Calculated properties

According to r2SCAN meta-GGA, the niobium–aluminum complex (Nb_Hf–Al_Hf) in m-HfO₂ (in its lowest form at each charge) (remark: not checked against measurements) has a relaxation volume in charge state 0 of -7.2 Å³, a dE_f/dε for biaxial strain in the (001) plane, tension positive, q = 0 of 243 meV/% and a strain coefficient of the formation energy for uniaxial stress along [100], tension positive, charge state q = 0 of 50 meV/%.